Calculated properties

At the vdW-DF level, an In-on-Al substitution (site 1 of 2) in D022 VAl3 (on 1 of 27 sublattice sites) (remark: doubtful: it includes the strain energy of another functional's geometry) shows a substitution energy of 1.51 eV. At the optB88-vdW level, In4Sb3As [P-43m] (remark: doubtful: the k-mesh, or the interpolation on it, may be too coarse) shows a shear modulus (Hill average) of 13.57 GPa, a Young's modulus (Hill average) of 36.45 GPa, a Poisson's ratio (Hill average) of 0.342, a Vickers hardness (empirical estimate) of 2.050 GPa, a longitudinal speed of sound in a polycrystal of 3.261 km/s and a transverse speed of sound in a polycrystal of 1.597 km/s. At the r2SCAN+D3(BJ) level, HfZrSn2S8 [Pm, #6] shows a formation energy of -1.20 eV/atom. According to DFT-PBE, the (0001) surface of AgCu3O2 [R-3m] (6.1 Å film) has a surface energy of 0.17 J/m2. At the PBE+D3(BJ) level, a sheet of Bi4Se3Te3 [P2/m] (1 layer) shows a formation energy of -0.22 eV/atom. According to DFT-PBE, the (001) surface of ZrTiO4 [P2/c] (7.6 Å film) has a surface energy of 1.03 J/m2. At the DFT-PBEsol level, the (110) surface of AuIn4 [Ccce] (11.1 Å film) shows a surface energy of 0.61 J/m2. At the DFT-PBEsol level, the (100) facet of SrCu2O3 [Cmmm, #65] (5.9 Å slab) shows a mean distance to the nearest neighbour of 1.999 Å, a distance between the film's outermost nuclei of 4.046 Å and a shortest distance between two atoms of 1.855 Å. According to DFT-PBE, a neutral C-on-Si antisite in Zr2CSi [Pmc21] (32-atom cell, from the pure elements) (remark: doubtful: it includes the strain energy of another functional's geometry) has a formation energy of 0.67 eV. At the DFT-HSE06 level, the (11-20) facet of hexagonal diamond Si (9.5 Å thick hydrogen-passivated film) shows an electron affinity of 3.18 eV. According to CHGNet 0.3.0 (machine-learned potential), the (110) surface of zinc-blende CdS [F-43m] (18.5 Å film) has a surface energy of 0.23 J/m2. At the DFT-r2SCAN level, a neutral P-on-Al antisite defect (site 3 of 6) in Al2PAs [P3m1, #156] (calculated in a cell of 48 atoms) shows a mean outward shift of the defect site's first shell of neighbours of 0.053 Å and a largest shift of a host atom of 0.058 Å. At the DFT-PBE level, Cu substituting for Fe (8-fold site) in Fe3Co2Ni [P4/mmm] (under -3% of biaxial strain in the (001) plane, 16.7% Cu) (remark: doubtful) shows a lattice constant c of 8.841 Å. According to DFT-PBEsol, a neutral N interstitial in PdGa5 [I4/mcm] (24-atom cell) has a largest shift of a host atom of 0.283 Å. According to PET-OMat-S (machine-learned potential), the (010) surface of BiSbSeTe2 [Cm] (6.4 Å film) has a surface energy of 0.26 J/m2. At the LAK level, θ-Al2O3 [C2/m, #12] (remark: doubtful: it includes the strain energy of another functional's geometry) shows a formation energy of -3.34 eV/atom. Experimentally, Al2O3 (phase not stated) has a formation enthalpy of -1676 kJ/mol (298.15 K).